Compound	Symmetry	System	Theory	Remark	Result	experimental value
Mn1 Nb2 S4 Se2	#156	point defect Ti<sub>Nb</sub> (site 2 of 2), 1 in 8	rVV10	not the ground state	c 18.80 Å; average distance from the impurity site to the 6 nearest atoms 2.481 Å	-
N2 O1 Zr2	#139	(100) surface, 8.0 Å film	DFT-HSE06	-	γ<sub>surf</sub> 1.09 J/m^2	-
Cu1 Ga1 Mg6	#38	-	DFT-r2SCAN	-	DOS near E<sub>F</sub> (about ±0.4 eV) 0.307 states/eV per atom	-
β2-ThNa2F6	-	(10-10)-oriented surface, 5.2 Å thick layer	r2SCAN+SOC	-	valence band maximum below the vacuum level 7.89 eV	-
Ga9 Sc2 Ti1	#123	-	rev-vdW-DF2	-	DOS near E<sub>F</sub> (about ±0.4 eV) 0.407 states/eV per atom	-
Ba1 In1 Pd1 Sn2	#107	-	DFT-PBEsol	-	DOS near E<sub>F</sub> (about ±0.2 eV) 0.371 states/eV per atom; polycrystalline shear modulus in the Voigt-Reuss-Hill approximation 26.51 GPa; Hill Young's modulus E<sub>H</sub> 69.57 GPa; C11 99.88 GPa; C12 34.31 GPa; C13 48.12 GPa	-
Co1 S3 V1	#11	-	r2SCAN+rVV10	-	mean atomic volume 14.9 Å3/atom	-
Ca4 Ge1 S2 Te3	#1	-	r2SCANh	-	photon energy at which the absorption coefficient reaches 10 μm⁻¹ 3.328 eV; spectral reflectance at 589 nm 22.07 %; index of refraction at 589 nm 2.772; extinction coefficient at 589 nm 0.000; index of refraction at 193 nm 1.907; extinction coefficient at 193 nm 1.862	-
S1 Sc1	#194	point defect Y<sub>Sc</sub>, 1 in 18	DFT-PBEsol	-	DOS near E<sub>F</sub> (about ±0.4 eV) 0.594 states/eV per atom	-
Sn4 Ti7	#166	(10-11) surface, 4.8 Å film	DFT-r2SCAN	-	mean distance to the closest neighbouring atom 2.632 Å; vertical distance between the film's topmost and bottommost nuclei 2.826 Å; shortest interatomic distance 2.322 Å	-
Al3 Hf2 Ti2	#65	point defect Hf<sub>Ti</sub>[0], 28-atom cell, from the pure elements	PET-OMat-S (machine-learned potential)	-	formation energy 0.10 eV	-
Cd1 Se1	#160	point defect Li<sub>i</sub>[0], 24-atom cell	BLYP+D3(BJ)	-	calculated largest spacing between adjacent energy levels near the Fermi level 0.651 eV; calculated energy gap between occupied and unoccupied states 0.000 eV	undoped Cd1 Se1 (phase not stated): band gap 1.74 eV (bulk, direct)
Ag2 Al2 La1	#129	point defect Va<sub>Al</sub>[0] (5-fold site), 40-atom cell, from the pure elements	MACE-MPA-0 (machine-learned potential)	-	formation energy 1.31 eV	-
CaMgF4	I41md	-	HSE06+BSE	doubtful: differences from other cells or methods may come from unequal k-meshes, smearings or other settings	exciton binding energy (lowest direct state) 1.652 eV; E<sub>X</sub> (lowest bright state) 7.585 eV	-
C3 Ta1 Ti2	#164	-	HSEsol	-	DOS near E<sub>F</sub> (about ±0.2 eV) 0.199 states/eV per atom	-
MgMn2Cl6	C2/m	neutral Mn vacancy, 36-atom cell	r2SCAN+rVV10	not the ground state	calculated largest spacing between adjacent energy levels near the Fermi level 1.750 eV; calculated energy gap between occupied and unoccupied states 0.256 eV	-
Ag2 La1 Y1	#225	-	DFT-r2SCAN	-	cell length a 7.454 Å	-
Ni1 Y2 Zn1	#225	(110) surface, 12.1 Å film	DFT-PBEsol	-	γ<sub>surf</sub> 1.15 J/m^2	-
La1 Rh6 Si4	#187	-	TM	-	DOS near E<sub>F</sub> (about ±0.4 eV) 0.369 states/eV per atom	-
Ti3TaCoAl5	P4mm	neutral Al vacancy (site 5 of 5), 40-atom cell	DFT-PBEsol	-	DOS near E<sub>F</sub> (about ±0.4 eV) 0.774 states/eV per atom	-
Ba1 Cu2 Si1	#194	(11-20) surface, 10.3 Å film	SG4	doubtful	DOS near E<sub>F</sub> (about ±0.2 eV) 0.365 states/eV per atom	-
Al1 Ga2 Sr1	#62	point defect Sn<sub>Al</sub>, 1 in 8	DFT-HSE06	-	substitution energy E<sub>sub</sub> 0.00 eV	-
Ag1 K1 P1 Rb1	#38	point defect Ba<sub>Rb</sub>, 1 in 8	DFT-PBEsol	-	calculated largest spacing between adjacent energy levels near the Fermi level 1.062 eV; calculated energy gap between occupied and unoccupied states 0.000 eV	-
Se3 Te2 Zn5	#160	-	PET-OMat-S+D3(BJ) (machine-learned potential)	without LO-TO splitting	highest Γ-point phonon frequency 235 cm⁻¹	-